Formula  Symmetry  Case  Functional  Remark  Highest optical phonon frequency at Γ [cm-1]
Cs2AuCl  R-3m  -  DFT (PBEsol)  without LO-TO splitting  109
ScIn3AlN5  R3m  -  hybrid DFT (HSE06)  without LO-TO splitting  755
Zn2AlBiO6  R3  (11-20) biaxial strain, ε = -2%  DFT (r2SCAN)  without LO-TO splitting  654
Co2Sn2Ge  P-3m1  at the lattice parameters of Co2Al2Ge  DFT (r2SCAN)  without LO-TO splitting  348
K2LiIrH6  P-3m1  -  PBEsol0+SOC  without LO-TO splitting  2030
MoFe2InN  P4/mmm  -  DFT (PBEsol)  without LO-TO splitting  537
germanium ditelluride  P2_1/c  pressurized to 3 GPa  rVV10  without LO-TO splitting  215
ZrCo3B  Pm-3m  at the lattice parameters of ZrRh3B  HSE12s  doubtful; without LO-TO splitting  597
Ba2PtSi  R3m  -  PET-OMAD-S (machine-learned potential)  without LO-TO splitting  287
Ti3TaIn2  P4/mmm  pressurized to 5 GPa  DFT (r2SCAN)  without LO-TO splitting  263
BiSb3Se4Te2  Cm  -  rVV10  without LO-TO splitting  171
LiLa2AuO2Se2  P-4m2  -  r²SCAN+D3(BJ)-ATM  without LO-TO splitting  443
NbCu2  Immm  on the lattice of NbPd2  hybrid DFT (HSE06)  without LO-TO splitting  176
Ba3Sn2O7  Cmmm  +2% biaxial strain in the (001) plane  DFT (r2SCAN)  without LO-TO splitting  694
Sn2ZrS3Se3  P3m1  pressurized to 2 GPa  rVV10  without LO-TO splitting  319
BaSnN2  P4/nmm  -  SevenNet-0 (machine-learned potential)  without LO-TO splitting  541